{"formula": "bare Cu(111)", "case": "surface Cu atom (bonded to 9 Cu, and to Sb of the adsorbate; level with the adsorbate-free surface's top heavy atom; one of 3 alike) beside intact adsorbed SbMe3, coverage 1.14 per nm²", "xc": "r²SCAN ΔSCF on r²SCAN+rVV10 geometries", "remark": "its lab check passed, but had no case like this", "Cu 2p3/2 BE (vs. EF, one-point calibration to experiment) [eV]": 932.85, "Cu 2p3/2 relative binding energy (substrate line set to zero) [eV]": 0.05, "Cu 2p3/2 BE shift from the substrate line (initial-state part only) [eV]": 0.00, "Cu 2p3/2 XPS shift due to final-state effects, measured from the substrate's own peak [eV]": 0.05}